{"formula": "tetragonal MgBe₂H₆", "sg": "I4/mcm", "xc": "r²SCAN", "ΔHf [eV per atom]": -0.08}
{"formula": "Ca4PbO5", "sg": "C2/m", "xc": "r2SCAN+rVV10", "ΔHf [eV per atom]": -2.82}
{"formula": "rhombohedral Mn₃RhGe₄", "sg": "R3", "xc": "r²SCAN", "ΔHf [eV per atom]": -0.18}
{"formula": "tetragonal Pd₃Zn₄", "sg": "I4/mmm", "xc": "r²SCAN", "ΔHf [eV per atom]": -0.51}
{"formula": "hexagonal Nb₄C₂Te₃", "sg": "P6̄m2", "xc": "GGA-PBE", "ΔHf [eV per atom]": -0.47}
{"formula": "Li2LuCuCl6", "sg": "P-31c", "xc": "r²SCAN", "ΔHf [eV per atom]": -1.93}
{"formula": "hexagonal YCuSn", "sg": "P6₃/mmc", "xc": "r²SCAN", "ΔHf [eV per atom]": -0.63}
{"formula": "Cs2AgF5", "sg": "F222", "xc": "r²SCAN", "ΔHf [eV per atom]": -2.13}
{"formula": "triclinic Cs₂NiO₃", "sg": "P1̄", "xc": "r2SCAN+U", "ΔHf [eV per atom]": -1.18}
{"formula": "tetragonal KCa₂Pt₂", "sg": "I4/mmm", "xc": "r²SCAN", "ΔHf [eV per atom]": -0.58}
{"formula": "Ba3CdAl2Si3", "sg": "P-62m", "xc": "r²SCAN", "ΔHf [eV per atom]": -0.47}
{"formula": "hexagonal Ta₃W₂Si₃", "sg": "P6₃/mcm", "xc": "GGA-PBE", "ΔHf [eV per atom]": -0.39}
{"formula": "CdSbS2Cl", "sg": "Pnma", "xc": "r²SCAN", "ΔHf [eV per atom]": -0.74}
{"formula": "CsMn4AsSe3", "sg": "Amm2", "xc": "r2SCAN+rVV10", "ΔHf [eV per atom]": -0.90}
{"formula": "LiBeAs", "sg": "P4/nmm", "xc": "GGA-PBE", "ΔHf [eV per atom]": -0.49}
{"formula": "cubic HfBe", "sg": "Pm3̄m", "xc": "r²SCAN", "ΔHf [eV per atom]": -0.11}